{"formula": "trigonal TiSi3O8", "sg": "P3221", "xc": "HSE06", "net magnetic moment μ [μB/atom]": 0.00}
{"formula": "orthorhombic VWB2", "sg": "Amm2", "xc": "r2SCAN", "net magnetic moment μ [μB/atom]": 0.00}
{"formula": "trigonal Ca2Ge2ICl5", "sg": "P-3m1", "xc": "r2SCAN+rVV10", "net magnetic moment μ [μB/atom]": 0.00}
{"formula": "tetragonal KMnCrF6", "sg": "P4/nmm", "xc": "PBE", "net magnetic moment μ [μB/atom]": 0.89}
{"formula": "Nd3CoNi2Ga3", "sg": "P-6", "xc": "PBE", "remark": "4f moments left out", "net magnetic moment μ [μB/atom]": 0.00}
{"formula": "Si2O(BO3)2", "sg": "P-3", "xc": "r2SCAN", "net magnetic moment μ [μB/atom]": 0.00}
{"formula": "hexagonal V2PtC", "sg": "P63/mmc", "xc": "r2SCAN", "net magnetic moment μ [μB/atom]": 0.00}
{"formula": "AcAgO2", "sg": "R-3m", "xc": "r2SCANh", "net magnetic moment μ [μB/atom]": 0.00}
{"formula": "hexagonal Ba4Mn3O9", "sg": "P-6m2", "xc": "r2SCAN+U", "net magnetic moment μ [μB/atom]": 0.00}
{"formula": "Nb4O9I2", "sg": "C2/m", "xc": "r2SCAN+rVV10", "net magnetic moment μ [μB/atom]": 0.00}
{"formula": "orthorhombic Ca2Fe3As4", "sg": "Ibam", "xc": "r2SCAN", "net magnetic moment μ [μB/atom]": 0.25}
{"formula": "cubic ZrNbRe2", "sg": "Fm-3m", "xc": "r2SCAN", "net magnetic moment μ [μB/atom]": 0.00}
{"formula": "Lu6MnTe2", "sg": "P-62m", "xc": "r2SCAN", "net magnetic moment μ [μB/atom]": 0.15}
{"formula": "monoclinic BaBOF3", "sg": "P21", "xc": "r2SCAN", "net magnetic moment μ [μB/atom]": 0.00}
{"formula": "tetragonal MnCl2", "sg": "I-42d", "xc": "PBE+U", "net magnetic moment μ [μB/atom]": 0.00}
{"formula": "cubic WRe2Al", "sg": "Fm-3m", "xc": "r2SCAN", "net magnetic moment μ [μB/atom]": 0.00}